Crystal & Space group & Method & Remark & Result \\
\hline
rhombohedral Ga$_{4}$Al$_{3}$P$_{3}$Sb$_{4}$ & R3m, #160 & HSE06 & - & calculated band gap 0.2 eV \\
Ru3Al5 & P-6m2 & HSE06 & - & bulk modulus 149 GPa \\
ZnSnBi2 & I-42d & r2SCAN & metallic, and in good metals electrons carry most of the heat; the lattice part leaves out scattering by electrons, so may be too high & wavenumber of the lowest-lying optical phonon at the Brillouin zone centre (negative if imaginary) 30.57 cm^-1; mean phonon thermal conductivity κ$_{ph}$ at a temperature of 300 K 6.238 W m⁻¹ K⁻¹; basal-plane (⊥ c) lattice thermal conductivity at T = 300 K 6.200 W m⁻¹ K⁻¹; κ$_{L}$ along the c axis at 300 K 6.312 W m⁻¹ K⁻¹; isotropic average of the lattice thermal conductivity tensor at 300 K in the absence of isotopic disorder 6.300 W m⁻¹ K⁻¹ \\
orthorhombic V$_{2}$MoSi & Ama2, #40 & SG4 & doubtful: the average over energy may be far from the value at the Fermi level itself, and can even change the other way & density of states N(E) averaged over approximately E$_{F}$ ± 0.2 eV 0.754 states/eV per atom \\